DFT results

1. zirconium (space group Cmcm, no. 63): r2SCAN meta-GGA E_f 0.05 eV per atom
2. CsCo3InSn4 (space group P6/mmm, no. 191): r²SCAN+rVV10 E_f -0.06 eV per atom
3. ordered Hg0.0625Zn0.9375SiN2 (space group P1, no. 1): r²SCANh E_f -0.94 eV per atom
4. LiPt2Cu3 (space group Pmmm, no. 47): r2SCAN meta-GGA E_f -0.26 eV per atom